DFT results

Sr2Ca (space group #139) was studied in DFT-r2SCAN, where its density of states within about 0.2 eV of the Fermi energy equals 1.265 states/eV per atom.
Within PET-OMat-S+D3(BJ) (machine-learned potential), SnPtS2Se2 (space group #12) (remark: doubtful: it relaxed to a cell whose proportions differ from the given one's by over 8%; without LO-TO splitting) is found to have a highest optical phonon frequency at Γ of 328 cm-1.
Within DFT-PBEsol, a (100)-oriented film of TaNb2W2Mo (about 10 Å thick (on the ordered crystal's own axes), with Al for the outermost Mo) is found to have a work function Φ of 3.9 eV.
Hf3Sn2Se5Te5 (space group #1) was studied in DFT-r2SCAN, where its density of states within about 0.4 eV of the Fermi energy equals 0.165 states/eV per atom.
Within SevenNet-l3i5 (machine-learned potential), La2GaTe (space group #63) is found to have a B_0 of 46 GPa.
Al4Zr2C5 (space group #166) was studied in DFT-PBEsol, where its density of states within about 0.4 eV of the Fermi energy equals 0.175 states/eV per atom.
Within r2SCAN+SOC, the (010) facet of TiIn2 (space group #65) (13.1 Å film) is found to have a density of states within about 0.2 eV of the Fermi energy of 0.461 states/eV per atom.
Within DFT-HSE06, the (11-20) facet of PtNi2Cu3 (space group #156) (5.2 Å film) is found to have a calculated band gap of 0.0 eV.
MoMnGaC (space group #164) was studied in PET-OMat-S (machine-learned potential), where its E_f equals -0.2 eV per atom.
Within optB88-vdW, InMnI3 (space group #12) (remark: not the ground state) is found to have an effective mass of electrons of 3.12 m_0.
TiTa4Mo5 (space group #123) was studied in r2SCAN+D3(BJ)-ATM, where its calculated band gap equals 0.0 eV.
A neutral vacant copper site (site 2 of 2) in Ba2Cu3O5 (space group #65) (50-atom cell) was studied in rMS-RPBEl, where its density of states within about 0.4 eV of the Fermi energy equals 0.261 states/eV per atom.
Within r2SCAN+SOC, the (110) facet of Au3InSb2 (space group #139) (8.4 Å film) is found to have a work function Φ of 4.4 eV.
Ca7MgC16 (space group #69) was studied in DFT-HSE06, where its calculated band gap equals 3.2 eV.
Within DFT-PBEsol, Bi12SnO20 (space group #197) is found to have a B_0 of 58 GPa.
Within SOGGA, La substituting for Y in Y2CuSe (space group R-3m) (1 in 14) is found to have a density of states within about 0.4 eV of the Fermi energy of 0.747 states/eV per atom.
Within DFT-HSE06, K2Al2SeSTe2 (space group #5) (remark: doubtful: the cell and its end members may not have kept one structure) is found to have a ΔE_mix vs. I212121 KAlSTe and I212121 KAlSeTe of -1.254 meV per atom.
Within DFT-HSE06, the (110) facet of NiAlGe (space group #216) (3.9 Å film) is found to have a density of states within about 0.2 eV of the Fermi energy of 0.309 states/eV per atom.
Within DFT-PBEsol, the (100) facet of NaLiTe (space group #129) (13.4 Å film) is found to have a surface energy of 0.4 J/m2.
Within r2SCAN+rVV10, MgI2 (space group #166) is found to have an orientationally averaged effective hole mass (harmonic average) of 0.746 m_0.
Within r2SCAN+rVV10, ordered NiBr1.5Cl0.5 (space group #1) is found to have a calculated band gap of 0.2 eV.
The (001) facet of Ba5P4 (space group #64) (4.2 Å film) was studied in mBEEF, where its electron affinity χ equals 1.6 eV.
ordered CdS0.4Te0.6 (space group #44) was studied in DFT-PBEsol (remark: doubtful: the gap is so narrow that the bands may be inverted), where its orientationally averaged effective hole mass (harmonic average) equals 0.398 m_0.
Within DFT-r2SCAN, Ba3SiS4O (space group #160) is found to have an effective mass of electrons of 0.73 m_0.
delafossite CuInO2 (space group R-3m) was studied in LAK, where its calculated largest gap near E_F equals 0.845 eV and its calculated HOMO-LUMO gap equals 0.845 eV.
The (10-10) facet of FeCo5 (space group #189) (14.8 Å film) was studied in DFT (LDA) (remark: doubtful: it includes the strain energy of another functional's geometry), where its surface energy equals 3.5 J/m2.
Within DFT-PBEsol, ordered ZnS0.75Te0.25 (space group #8) is found to have a lattice parameter a of 6.772 Å, a b-axis length of 3.913 Å, a lattice constant c of 13.00 Å, a density of 4.753 g cm⁻³, an average nearest-neighbor distance of 2.348 Å and a mean bond length at the Te site for 4-fold coordination of 2.545 Å.
Y6AsS5 (space group #12) was studied in HISS, where its calculated band gap equals 0.0 eV.
The (110) surface of IrGe (space group Pnma) (7.5 Å film) was studied in DFT-r2SCAN, where its density of states within about 0.2 eV of the Fermi energy equals 0.495 states/eV per atom.
The (010) facet of CdZn4Se2Te3 (space group #8) (8.5 Å film) was studied in DFT-HSE06, where its surface energy equals 0.3 J/m2.
Within AM05, neutral silver on the tellurium site in Rb2Ag2SeTe (space group #187) (24-atom cell) is found to have a calculated HOMO-LUMO gap of 0.000 eV.
Within DFT-r2SCAN, PtNi5GeSi5 (space group #6) is found to have a density of states within about 0.4 eV of the Fermi energy of 0.266 states/eV per atom.